Computed values

compound	case	method	mean Pb–Cl bond distance [Å]	d_avg(Pb–OH₂) [Å]	total number of HBs donated to the outer solvating waters	H-bond count with outer waters (solute as acceptor)
[PbCl(H2O)3]⁺(aq)	seesaw, S = 0	B3LYP-D4/C-PCM with 12 explicit outer waters	2.735	2.531	6	3